According to ωB97X-D3(BJ), the transition state of the gas-phase reaction Hf(CH3O)(MeCp)2(CH3) + HOSiH2OSiH2OH → Hf(OSiH2OSiH2OH)(MeCp)2(CH3) + CH3OH (singlet path; second reactant: a molecular model of a pair of neighbouring silanols; surface modeled: silica) has an absolute frequency of the imaginary mode of 436 1/cm and a Hirshfeld group charge Q of the atoms originating from the first reactant of 0.19 e. According to ωB97X-D3(BJ), the transition state of the gas-phase oxidative addition Pt(CH3)2(CO) + NH3 → PtH(CH3)2(NH2)(CO) (singlet path) has an absolute frequency of the imaginary mode of 594 1/cm, a bond length d_C–N of the additional bond between the two reacting species of 4.14 Å, a MBO(C–N) for the additional bond between reactants 1 and 2 of 0.12 and a Hirshfeld group charge Q of the atoms originating from the first reactant of 0.14 e. At the ωB97X-D3(BJ) level, the SiBr4 + SiH3 → SiBr3 + SiH3Br TS (abstraction, gas phase) (doublet path) shows an absolute frequency of the imaginary mode of 258 1/cm, a Hirshfeld group charge Q of the atoms originating from the first reactant of -0.08 e and a Nα − Nβ on the first reactant fragment of 0.51. At the ωB97X-D3(BJ) level, the proton-transfer transition state of the gas-phase ligand exchange MoCl5 + CH3CH(CH3)OH → Mo(CH3CH(CH3)O)Cl4 + HCl (doublet path) shows an absolute frequency of the imaginary mode of 953 1/cm, a Hirshfeld group charge Q of the atoms originating from the first reactant of -0.11 e and a Nα − Nβ on the first reactant fragment of 1.00. According to ωB97X-D3(BJ), the transition state of the gas-phase reaction Mo(cyclo[CH2CHCHCHCHCHCH])(CO)2 + SiH3NHSiH3 → MoH(cyclo[CH2CHCHCHCHCHCH])(N(SiH3)2)(CO)2 (singlet path; second reactant: a molecular model of an imide bridge; surface modeled: silicon nitride) has an absolute frequency of the imaginary mode of 913 1/cm and a Hirshfeld group charge Q of the atoms originating from the first reactant of 0.32 e. At the ωB97X-D3(BJ) level, the transition structure for formation of TaH(CH3)3Cl and SiH3SiH2Cl via gas-phase ligand exchange of Ta(CH3)3Cl2 with Si2H6 (singlet path) shows an absolute frequency of the imaginary mode of 138 1/cm, a bond length d_Ta–Si of the additional bond between the two reacting species of 3.24 Å, a MBO(Ta–Si) for the additional bond between reactants 1 and 2 of 0.18 and a Hirshfeld group charge Q of the atoms originating from the first reactant of 0.06 e. At the ωB97X-D3(BJ) level, the transition state of the gas-phase silylation Ta((CH3)3CN)(N(CH3)2)3 + Si2H6 → Ta((CH3)3CN)(N(CH3)2)2(SiH3) + SiH3N(CH3)2 (singlet path) shows an absolute frequency of the imaginary mode of 215 1/cm, a bond length d_Ta–Si of the additional bond between the two reacting species of 2.83 Å, a MBO(Ta–Si) for the additional bond between reactants 1 and 2 of 0.29, a bond length d_Ta–H of the additional bond between the two reacting species of 2.46 Å, a MBO(Ta–H) for the additional bond between reactants 1 and 2 of 0.18 and a Hirshfeld group charge Q of the atoms originating from the first reactant of 0.15 e. According to ωB97X-D3(BJ), the transition structure for formation of Rh(C2H5)Cl2 and Zn(C2H5)Cl via gas-phase ligand exchange of RhCl3 with Zn(C2H5)2 (singlet path) has an absolute frequency of the imaginary mode of 74 1/cm, a bond length d_Rh–C of the additional bond between the two reacting species of 2.63 Å, a MBO(Rh–C) for the additional bond between reactants 1 and 2 of 0.24, a bond length d_Rh–H of the additional bond between the two reacting species of 1.84 Å, a MBO(Rh–H) for the additional bond between reactants 1 and 2 of 0.18 and a Hirshfeld group charge Q of the atoms originating from the first reactant of -0.12 e.